{"compound": "RhPS", "space_group": "P213, #198", "method": "r2SCAN meta-GGA", "density ρ [g/cm^3]": 6.074, "average nearest-neighbor distance ⟨dNN⟩ [angstrom]": 2.214, "cell parameter a [angstrom]": 5.661, "mean distance d_avg of the 4 nearest atoms from the S site [angstrom]": 2.347, "experiment": "RhPS (pyrite type): density = 6.14 g/cm³ (298 K, X-ray density)"}
{"compound": "CuAuAgIn2", "space_group": "P3m1, #156", "method": "MACE-MPA-0 (machine-learned potential)", "bulk modulus K [GPa]": 69}
{"compound": "HfTaPdSb3", "space_group": "I212121, #24", "method": "r²SCAN+SOC", "density of states N(E) averaged over approximately EF ± 0.4 eV [states/eV per atom]": 0.528}
{"compound": "BaCaHgF6", "space_group": "Imm2, #44", "method": "HSE06 hybrid DFT", "computed minimum direct band gap [eV]": 5.034}
{"compound": "InAl3AsSb3", "space_group": "R3m, #160", "method": "PET-OMat-S (machine-learned potential)", "volume per atom [A^3/atom]": 30}
{"compound": "Al2TeS2", "space_group": "Cc, #9", "method": "DFT (PBEsol)", "remark": "doubtful", "⟨ε∞⟩": 7.023, "direction-averaged n(0)": 2.650}
{"compound": "Si2ZrTiO8", "space_group": "Cmm2, #35", "method": "HSE06 hybrid DFT", "volume per atom [A^3/atom]": 10}
{"compound": "3R graphite (C)", "system": "shear strain of +2.25% between the [1-100] and [11-20] directions", "method": "optB88-vdW", "remark": "without LO-TO splitting", "highest Γ-point phonon frequency [cm-1]": 1567, "experiment": "unstrained C (diamond, Fd-3m): highest zone-centre phonon = 1332 cm⁻¹ (single crystal, T2g, Raman)"}
{"compound": "IrRhPt10", "space_group": "C2/m", "system": "+4.5% biaxial strain in the (001) plane, other dimensions held", "method": "HSE06 hybrid DFT", "computed band gap [eV]": 0.0}
{"compound": "YHfInAl", "space_group": "P4mm", "method": "WC", "remark": "doubtful", "Fermi-surface average of vF [10⁵ m/s]": 3.151}
{"compound": "NbRhCo4", "space_group": "F-43m", "method": "SOGGA", "volume per atom [A^3/atom]": 12}
{"compound": "LaNiO3", "space_group": "Imma, #74", "system": "shear strain of +2.25% between the [010] and [001] directions", "method": "PET-MAD-S 1.6 (machine-learned potential)", "total energy per atom referenced to zero strain [meV per atom]": 1.620, "tangential stress [GPa]": 2.036}
{"compound": "InSbO3", "space_group": "R3m, #160", "method": "HSE06 hybrid DFT", "computed band gap [eV]": 4.1}
{"compound": "SrCaAu2Al2", "space_group": "P-3m1, #164", "method": "SevenNet-0 (machine-learned potential)", "remark": "without LO-TO splitting", "highest Γ-point phonon frequency [cm-1]": 239}
{"compound": "MnSnN2", "space_group": "I-42d", "method": "PBEsol+SOC", "remark": "not the ground state", "density of states N(E) averaged over approximately EF ± 0.2 eV [states/eV per atom]": 0.154, "maximum local spin moment [μ_B]": 4.225, "max. abs. orbital moment on a single atom [μ_B]": 0.003}
{"compound": "Ga2Al3N5", "space_group": "Imm2, #44", "method": "mBJ", "directionally averaged hole effective mass (harmonic mean) [mₑ]": 0.975}